Computed values

amorphous Ga-Zn-O with Ga:Zn = 1:5, Zn atom (bonded to 5 O; 2.64 Å from the defect) at interstitial H (charge +1; as a hydroxyl; nearest metals Zn at 2.4 Å, Zn at 2.5 Å, Zn at 2.5 Å, Zn at 2.6 Å and Zn at 2.8 Å) / LAK on r²SCAN geometries (remark: such values missed their lab check; a learned potential made the glass; includes a lasting rearrangement of the glass) / quadrupole coupling C_Q of ⁶⁷Zn: 10.6 MHz
amorphous In-Zn-O with In:Zn = 1:5, Zn atom (bonded to 5 O; to 4 O without the defect; 3.75 Å from the defect) at interstitial H (charge -1; as H on metal; nearest metals Zn at 1.7 Å, Zn at 1.7 Å, Zn at 1.7 Å, Zn at 3.3 Å and Zn at 3.4 Å) / HSE06 on r²SCAN geometries (remark: such values missed their lab check; a learned potential made the glass; usually not the lowest form at this charge) / quadrupole coupling C_Q of ⁶⁷Zn: 19.0 MHz